Crystal  Symmetry  System  Method  Average DOS within approximately ±0.2 eV of the Fermi level [states/eV per atom]  Average in-plane stress (tensile positive) [GPa]
monoclinic WNbS$_4$  Cm  +1% biaxial strain in the (100) plane  GFN1-xTB (tight binding)  0.779  1.743